Relaxed structures from a DFT study of C on Si's site next to a vacancy of O in SiO2 (P3221)

They can include metastable forms and reference structures, such as a clean host or a free molecule. Learned potentials proposed many of the starting structures, and made any amorphous part.

A periodic cell (CO95Si47, charge -3, net moment 1 μB), relaxed in HSE06:
143
Lattice="-12.2981 4.2602 0 -2.4596 -12.7805 0 7.3788 4.2602 10.8321" pbc="T T T"
Si -6.029 -10.552 0.036
Si -13.492 -6.256 0.005
Si -8.581 2.168 0.007
Si -1.168 -2.088 0.097
O -2.196 -6.1 0.453
O -12.03 -5.96 0.614
O -7.076 -6.038 0.622
O -4.723 -1.8 0.634
O -9.609 -1.736 0.697
O -7.136 2.399 0.68
O -4.613 -10.295 0.752
O -12.062 -2.659 0.94
O -12.064 2.215 0.869
O -9.564 -6.656 1.117
O -7.192 -2.533 1.129
O -9.578 1.577 1.128
O -2.145 -11.007 1.216
O -4.627 -6.765 1.159
O -2.282 -2.513 1.174
O -4.636 1.789 1.167
Si -1.166 -6.508 1.631
Si -6.083 -6.518 1.799
Si -11.011 -6.411 1.791
Si -3.721 -2.236 1.808
Si -6.086 2.007 1.835
Si -3.585 -10.773 1.895
Si -8.6 -2.209 1.868
Si -10.952 1.79 1.982
O -11.465 -7.831 2.416
O -1.722 -7.827 2.376
O -6.576 -7.894 2.47
O -0.98 -5.205 2.513
O -4.233 -3.577 2.524
O -9.173 -3.498 2.617
O -1.607 0.623 2.563
O -6.478 0.66 2.606
O -6.056 -5.387 2.945
O -10.978 -5.3 2.935
O 1.016 -3.749 2.879
O 1.509 -1.164 2.936
O -8.391 -1.025 2.911
O -3.645 -1.032 2.87
O -6.068 3.221 2.903
O -3.498 -9.628 3.023
Si -7.547 -8.501 3.608
Si -2.546 -8.452 3.602
Si -2.562 -0.122 3.632
Si -9.904 4.271 3.568
Si -5.169 -4.244 3.651
Si -10.217 -4.077 3.731
Si -7.467 -0.006 3.713
Si -0.018 -4.767 3.791
O 0.932 -7.358 4.18
O 1.459 1.149 4.228
O -3.502 -7.355 4.282
O -8.418 -7.321 4.268
O -6.137 -3.162 4.331
O -8.405 1.153 4.319
O -3.398 0.981 4.452
O -0.938 -3.667 4.611
O -1.646 -1.062 4.555
O -1.583 -9.107 4.715
C 0.178 -6.296 4.734
O -4.185 3.521 4.71
O -8.955 3.679 4.737
O -9.32 -4.869 4.837
O -4.226 -4.887 4.785
O -6.524 -0.646 4.853
Si -3.716 -6.262 5.443
Si -8.645 -6.195 5.414
Si -1.093 -2.308 5.423
Si -8.481 2.304 5.429
Si 1.358 2.288 5.365
Si -6.07 -2.05 5.517
Si -3.607 2.218 5.457
O -9.099 -1.967 5.703
O -4.506 -1.892 5.959
O 0.335 -1.834 6.012
O -7.219 -5.872 6.101
O -7.022 2.539 6.069
O 2.756 2.541 6.114
O -2.183 2.608 6.096
O 0.202 -6.401 6.162
O -2.408 -5.946 6.287
O -4.827 -6.835 6.461
O 0.291 1.772 6.456
O 2.817 -2.386 6.616
O -4.608 1.748 6.633
O -7.121 5.941 6.565
O -2.089 -2.571 6.67
O -6.822 -2.499 6.86
Si -1.111 -6.448 7.091
Si -8.473 -2.301 7.063
Si -6.204 -6.476 7.199
Si -3.579 -2.303 7.21
Si 1.33 -2.24 7.206
Si -1.118 2.046 7.167
Si -6.08 1.979 7.25
Si 3.767 2.02 7.258
O -1.509 -7.875 7.809
O -1.614 0.635 7.763
O -4.297 4.932 7.835
O -8.947 -3.659 7.892
O 0.87 -3.604 7.907
O -6.643 0.611 7.867
O 3.203 0.654 7.899
O -4.105 -3.627 7.964
O 3.739 -5.425 8.278
O -3.534 -1.096 8.288
O 1.29 -1.079 8.325
O -0.97 3.154 8.321
O -0.923 -5.452 8.356
O -5.992 -5.409 8.384
O -6.035 3.078 8.427
O 3.935 3.11 8.429
Si -2.541 -0.002 8.92
Si -0.041 4.316 8.947
Si -0.051 -4.294 9.026
Si -7.638 -0.065 8.958
Si 2.237 0.017 9.015
Si -5.118 4.245 9.039
Si 2.455 -8.537 9.053
Si -5.076 -4.279 9.072
O 3.702 -3.185 9.605
O -3.414 1.173 9.569
O -1.028 5.429 9.575
O -6.024 -3.173 9.744
O -1.046 -3.214 9.705
O 1.283 1.143 9.654
O 1.489 -7.444 9.756
O -6.063 5.323 9.755
O -1.601 -0.666 10.048
O -6.708 -0.674 10.144
O -4.102 3.63 10.129
O -4.192 -4.948 10.249
O 0.882 -4.909 10.19
O 3.139 -0.664 10.161
O 5.835 3.58 10.227
O 0.783 3.664 10.177
Si 3.693 -2.058 10.754
Si -1.143 -2.021 10.786
Si -3.607 2.233 10.765
Si 1.203 2.251 10.824

A periodic cell (CO95Si47, charge -2), relaxed in HSE06:
143
Lattice="-12.2981 4.2602 0 -2.4596 -12.7805 0 7.3788 4.2602 10.8321" pbc="T T T"
Si -6.059 -10.628 0.02
Si -13.46 -6.243 0.01
Si -3.435 -6.267 0.122
Si -11.031 -2.06 0.069
Si -1.155 -2.093 0.072
O -7.059 -6.269 0.444
O -11.968 -6.047 0.575
O -9.536 -1.722 0.574
O -7.094 2.483 0.64
O -4.629 -10.327 0.694
O -4.601 -1.555 0.682
O -2.021 -6.193 0.81
O -12.012 2.261 0.777
O -9.527 -6.837 1.039
O -7.068 -2.306 1.001
O -9.522 1.586 1.011
O -2.142 -10.963 1.212
O -4.577 -6.72 1.191
O -2.225 -2.428 1.221
O -4.629 1.772 1.205
O -11.932 -2.425 1.328
Si -10.941 -6.478 1.731
Si -6.081 -6.539 1.697
Si -8.503 -2.17 1.724
Si -3.612 -10.795 1.849
Si -3.679 -2.18 1.84
Si -6.089 2.041 1.821
Si -10.889 1.821 1.854
Si -1.025 -6.475 2.206
O -11.457 -7.82 2.448
O -8.935 -3.58 2.367
O -4.312 -3.531 2.431
O -6.51 -7.895 2.46
O -1.615 0.574 2.484
O -6.575 0.699 2.543
O -1.752 -7.917 2.558
O -6.205 -5.299 2.729
O -11.255 0.495 2.684
O -10.856 -5.288 2.801
O -1.315 -4.92 2.752
O -8.431 -1.066 2.881
O -10.724 3.051 2.891
O -6.042 3.24 2.899
O -3.616 -9.697 3.024
O -3.577 -1.103 3.029
Si -5.291 -4.225 3.509
Si -10.013 -4.075 3.484
Si -7.501 -8.484 3.584
Si -9.894 4.246 3.568
Si -2.661 -8.571 3.683
Si -0.012 -4.559 3.674
Si -2.49 -0.108 3.659
Si -7.541 0.011 3.653
O -10.872 -2.832 3.957
C 0.212 -6.425 4.062
O -8.351 -7.274 4.212
O -6.217 -3.134 4.239
O 1.395 1.04 4.25
O -8.493 1.154 4.268
O -3.591 -7.452 4.368
O -3.318 1.02 4.45
O -4.421 -4.972 4.633
O -1.497 -0.951 4.603
O -9.183 -4.786 4.689
O -4.175 3.533 4.711
O -8.918 3.684 4.718
O -1.766 -9.286 4.816
O -0.531 -3.479 4.782
O -6.592 -0.624 4.784
Si -8.609 -6.136 5.333
O -0.304 -6.773 5.391
Si -3.849 -6.255 5.403
Si -6.165 -2.037 5.442
Si 1.242 2.128 5.433
Si -8.483 2.292 5.4
Si -3.585 2.24 5.462
Si -0.995 -2.156 5.554
O -4.62 -1.901 5.934
O -6.999 2.457 5.995
O -7.236 -5.843 6.122
O -9.453 -1.51 6.055
O -2.186 2.646 6.14
O -2.541 -5.78 6.185
O 2.637 2.4 6.174
O 0.281 -1.592 6.359
O -7.16 6.013 6.41
O -4.877 -6.811 6.506
O 0.189 1.57 6.518
O -2.173 -2.539 6.59
O 2.815 -2.308 6.599
O -4.592 1.745 6.621
Si -1.168 -6.46 6.699
O -7.035 -2.463 6.707
Si -6.257 -6.467 7.238
Si -3.658 -2.292 7.162
Si -8.607 -2.126 7.173
Si -6.079 1.946 7.215
Si -1.17 2.042 7.235
Si 3.779 1.969 7.224
Si 1.42 -2.136 7.362
O -1.551 -7.819 7.55
O -6.617 0.579 7.848
O 3.246 -7.833 7.866
O -0.631 -5.474 7.866
O -4.179 -3.626 7.901
O 3.427 0.57 7.934
O -1.805 0.753 7.937
O -4.35 4.942 7.871
O 1.024 -3.54 7.99
O -3.631 -1.097 8.249
O -0.895 3.197 8.31
O -6.047 -5.407 8.427
O -6.079 3.065 8.373
O 3.942 3.081 8.369
O 3.845 -5.44 8.534
O 1.537 -1.085 8.567
Si 0.061 4.392 8.804
Si -0.004 -4.391 8.861
Si 2.434 -8.562 9.017
Si -2.674 -0.058 9.02
Si -5.154 4.187 9.05
Si -5.114 -4.257 9.052
Si -7.528 -0.005 9.064
Si 2.528 0.025 9.159
O -1.113 -3.408 9.544
O -0.884 5.514 9.485
O -6.053 -3.149 9.729
O 3.916 -3.065 9.72
O 1.598 1.225 9.697
O 1.435 -7.573 9.808
O -6.088 5.242 9.813
O -3.585 0.948 9.874
O -1.64 -0.854 9.966
O 1.004 3.779 9.968
O 0.78 -5.067 10.092
O -4.131 3.51 10.085
O 5.871 3.536 10.129
O -4.174 -4.904 10.2
O -6.538 -0.592 10.204
O 3.452 -0.576 10.328
Si -1.149 -2.223 10.654
Si 1.399 2.424 10.747
Si -1.131 6.482 10.754
